DFT results

According to DFT (PBEsol), a (11-20)-oriented surface of SrSnSe2 in #166 (t_film = 8.8 Å) has an ionization energy of 4.14 eV.
According to SevenNet-0 (machine-learned potential), LuNi4As2 in #136 has a formation energy of -0.63 eV per atom.
At the SCAN level, In4AlGaPAs5 in #8 shows a calculated band gap of 0.45 eV.
According to DFT (PBEsol), Fe5Co2Ni3 in #123 has a density of states within about 0.4 eV of the Fermi level of 1.091 states/eV per atom, a spin polarisation near the Fermi level of -21.06 % and a largest spin moment on one atom of 2.547 μB.
According to PW91, a (10-10) thin film of TiMoN2 (t ≈ 7 Å, outermost N atoms replaced with P) has a density of states within about 0.2 eV of the Fermi level of 0.651 states/eV per atom.
According to DFT (r2SCAN), Sb_Ge (next to 3 Si and 1 Sn) in SnSi5C4Ge2 in #146 (1 in every 4 substituted) has a lattice constant a of 6.008 Å, a lattice constant c of 17.11 Å, a mean distance from the doped site to its 4 nearest neighbours of 2.503 Å and a change in volume per atom of 3.588 %.
According to rev-vdW-DF2, a sheet of BN in P-6m2 (3 layers) has a mean distance to the nearest neighbour of 1.449 Å, a height between the outermost atoms of 6.549 Å and a mean spacing of the layers of 3.274 Å.
According to DFT (PBEsol), Ag_Ba in Ba2BiTaO6 in #148 (1 in every 6 substituted) (remark: doubtful: the moment doesn't fit the electron count, so bands are partly filled on this k-mesh) has a net spin moment of the cell of 0.578 μB and a largest spin moment on one atom of 0.046 μB.